Computed values

[r2SCAN] NaBiF4 [P4/mmm]: formation energy = -2.7 eV atom⁻¹
[HSE06] Tl2ZrO3 [Pnma]: calculated lowest direct bandgap = 2.64 eV
[HSE06+SOC] In0.1875Al0.25Ga0.5625As/GaAs0.875P0.125 on GaAs(001): CBO (GaAs0.875P0.125 − In0.1875Al0.25Ga0.5625As) = 0.000495 eV, VBO (In0.1875Al0.25Ga0.5625As − GaAs0.875P0.125) = -0.0288 eV, calculated energy gap of In0.1875Al0.25Ga0.5625As = 1.43 eV, calculated energy gap of GaAs0.875P0.125 = 1.40 eV
[r2SCAN+rVV10] P21/m HfTe3(10-1) on R-3m Bi2Te3(0001): minimum atom–atom distance between film and substrate = 3.52 Å, interfacial dipole shift = 0.0550 eV
[r2SCAN] Pm2YSi2 [P4/mbm], (111) surface: surface energy σ = 1.3 J m-2
[dielectric-dependent PBE0] amorphous Nb0.8Ca0.2O2.2 on GaN (remark: a learned potential made the glass): calculated insulator band gap = 5.55 eV
[r2SCAN+rVV10] Cr(110)/orthorhombic perovskite-type LaScO3(100): interface spacing = 1.41 Å
[r2SCAN+rVV10] cubic Ca3SnO(110) on a cubic GaP(110) substrate: W_sep = 1.10 J m-2, minimum atom–atom distance between film and substrate = 2.71 Å, interfacial dipole shift = -2.18 eV
[r2SCAN] Nb5Al2C3(01-18) slab [R-3m]: work function φ = 3.6 eV
[r2SCAN+rVV10 with HSE06 band edges] I-42m V3S(110) on F-43m CdTe(110) (remark: this method failed a lab check: a barrier's change between two metals on one substrate): Schottky barrier Φ_n = 0.147 eV, Schottky barrier Φ_p = 1.14 eV
[r2SCAN+rVV10] tetragonal Hf3Te2(001) on a hexagonal BN(0001) substrate (remark: this method failed a lab check: work of separation): W_sep = 0.338 J m-2
[r2SCAN+rVV10 with HSE06 band edges] film of SiC(110) (F-43m) on rhombohedral Sb2Te2Se(0001): VBO (SiC − Sb2Te2Se) = -0.977 eV, CBO (SiC − Sb2Te2Se) = 1.04 eV
[r2SCAN+rVV10 with HSE06 band edges] film of zircon-type ZrSiO4(110) on tetragonal Ba2SnO4(001): VBO (ZrSiO4 − Ba2SnO4) = -1.47 eV, CBO (ZrSiO4 − Ba2SnO4) = 0.598 eV
[r2SCAN+rVV10 with HSE06 band edges] bilayer with SnO on top of antimonene (remark: this method failed a lab check: barrier for holes): VBO (antimonene − SnO) = 1.29 eV
[r2SCAN+rVV10] Fd-3m TiW(111) [bcc (111)] on Fm-3m Co(111): W_sep = 4.66 J m-2, minimum atom–atom distance between film and substrate = 2.47 Å, junction contact potential = -0.991 eV
[r2SCAN+rVV10 with HSE06 band edges] film of rhombohedral SrZrN2(10-14) on cubic InP(110): VBO (SrZrN2 − InP) = 0.278 eV, CBO (SrZrN2 − InP) = 0.0437 eV